Computed values

ZrW2 (#227), ε_biax = +1% in the (110) plane, all other strains zero; DFT-PBEsol; electron-phonon coupling constant λ 0.220; electrons' mean free path at 300 K 13.79 nm
CrB-type YSi; DFT-PBEsol; electron-phonon coupling constant λ 0.247; electrons' mean free path at 300 K 8.220 nm